First-principles data

We ran rev-vdW-DF2 on monoclinic ordered WSe$_{1.25}$Te$_{0.75}$ [Pm, No. 6] and found that its energy of formation is -0.35 eV/atom. When hexagonal CdIn$_{2}$SiO$_{6}$ [P-6m2, No. 187] is calculated with r2SCAN+rVV10, the energy of formation is -1.77 eV/atom. We ran GGA-PBE on BaSrZr2O6 [Fm-3m] (remark: doubtful: it includes the strain energy of another functional's geometry) and found that its energy of formation is -3.23 eV/atom. When BaCd3Se4 [Pm-3m] is calculated with GGA-PBEsol (remark: doubtful: it includes the strain energy of another functional's geometry), the energy of formation is -0.65 eV/atom. When ZrSiC2 [P63mc] is calculated with rev-vdW-DF2, the energy of formation is -0.02 eV/atom. When monoclinic BiSbSeTe$_{2}$ [C2/m, No. 12] (C2/m order with 67% unlike pairs) is calculated with PBE+D3(BJ), the energy of formation is -0.24 eV/atom. We ran GGA-PBEsol on Ta$_{3}$AlC$_{2}$ MAX phase and found that its energy of formation is -0.63 eV/atom. When orthorhombic MnCoIr [Imma, No. 74] is calculated with GGA-PBEsol (remark: not the ground state), the energy of formation is 0.22 eV/atom. We ran GGA-PBE on trigonal ordered InAs$_{0.5}$Sb$_{0.5}$ [P3m1, No. 156] and found that its energy of formation is -0.15 eV/atom. We ran rev-vdW-DF2 on hexagonal WSn$_{2}$ [P6$_{2}$22, No. 180] (remark: doubtful: it includes the strain energy of another functional's geometry) and found that its energy of formation is 0.72 eV/atom. When orthorhombic GeSc$_{2}$Se$_{2}$Te$_{2}$ [Imm2, No. 44] is calculated with PET-OMAD-S (machine-learned potential), the energy of formation is -0.99 eV/atom. We ran MACE-MPA-0 (machine-learned potential) on rhombohedral La$_{2}$PbZrO$_{6}$ [R32, No. 155] and found that its energy of formation is -2.81 eV/atom. When Au2Co7Sn3 [P3m1] is calculated with GGA-PBEsol, the energy of formation is 0.11 eV/atom. We ran GGA-PBEsol on rhombohedral InCu$_{3}$O$_{2}$ [R-3m, No. 166] (remark: doubtful) and found that its energy of formation is -0.40 eV/atom. When monoclinic ordered Cd$_{0.5}$Zn$_{0.5}$Cl$_{2}$ [C2/m, No. 12] is calculated with GGA-PBE (remark: doubtful: it includes the strain energy of another functional's geometry), the energy of formation is -1.08 eV/atom. We ran PBE+D3(BJ) on rhombohedral AuGaSSe [R3m, No. 160] and found that its energy of formation is -0.28 eV/atom. We ran GGA-PBE on CdSnO2 [P4mm] (remark: doubtful: it includes the strain energy of another functional's geometry) and found that its energy of formation is -0.97 eV/atom. We ran GGA-PBEsol on hexagonal LiNa$_{2}$CuTe$_{2}$ [P-6m2, No. 187] and found that its energy of formation is -0.67 eV/atom. When tetragonal YTi$_{2}$NbO$_{8}$ [I-4, No. 82] is calculated with DFT-LDA, the energy of formation is -3.46 eV/atom. We ran r2SCAN+rVV10 on monoclinic ordered PtGe$_{0.25}$Si$_{0.75}$ [Pm, No. 6] (remark: doubtful: it includes the strain energy of another functional's geometry) and found that its energy of formation is -0.64 eV/atom. We ran r²SCAN on hexagonal ordered Si$_{0.5}$Ge$_{0.5}$ [P6$_{3}$/mmc, No. 194] and found that its energy of formation is 0.47 eV/atom. When trigonal HgMg$_{3}$S$_{2}$Se$_{2}$ [P3m1, No. 156] is calculated with WC, the energy of formation is -1.03 eV/atom. When orthorhombic MnFe$_{2}$PtNi$_{8}$ [Pmm2, No. 25] is calculated with PET-OMat-S (machine-learned potential), the energy of formation is -0.13 eV/atom. When tetragonal lead titanate is calculated with r²SCAN (remark: doubtful: it includes the strain energy of another functional's geometry), the energy of formation is -2.59 eV/atom. As measured, it has a formation enthalpy of -1198.7 kJ/mol (macedonite, 298.15 K).